Simulation summary

Formula  Case  Theory  Remark  (+2/+1) charge transition level above the a-Y2O3 VBM [eV]
missing O atom near the interface of amorphous Y2O3 with amorphous SiO2  d = 4.3 Å from interface 1 into a-SiO2, local coordination 2 × Si  TASK  one site in one model; a metastable level in HSE06; not converged with the cell's size; the same calculation in HSE06 missed its lab check  2.11